Calculations on InGa3Sb3As (Pmn21) with hybrid DFT (HSE06) yield an E_form of -0.26 eV/atom. Calculations on Zr3AlO (Cmcm) with DFT (r2SCAN) yield an E_form of -1.42 eV/atom. Calculations on Ni6BP2 (I4/mmm) with DFT (r2SCAN) yield an E_form of -0.41 eV/atom. Calculations on NaNbB2O6 (Cmc21) with DFT (r2SCAN) yield an E_form of -2.62 eV/atom. With DFT (r2SCAN), we obtain for GaGe2As (Pmn21) an E_form of -0.19 eV/atom. With r²SCAN+rVV10, we obtain for monoclinic lanthanum disulfide an E_form of -2.18 eV/atom. When LaS2 (phase not stated) is measured, the formation enthalpy is -156.7 kcal/mol (298 K). With r²SCAN+rVV10, we obtain for Mo16Ta18BaAs4 (P4/mmm) an E_form of -0.31 eV/atom. With r²SCAN+rVV10, we obtain for WTa3GaKTe4 (Immm) an E_form of -0.46 eV/atom. Calculations on Ca8As2S5 (C2/m) (non-spin-polarized) with DFT (r2SCAN) yield an E_form of -2.06 eV/atom. With DFT (r2SCAN), we obtain for TaNbAuC (R-3m) an E_form of -0.50 eV/atom. Calculations on Sb2Te (P-3m1) with r²SCAN+D4 yield an E_form of -0.05 eV/atom. Calculations on RaSr2Ge2Si2Se (I4cm) with r²SCAN+rVV10 yield an E_form of -0.93 eV/atom.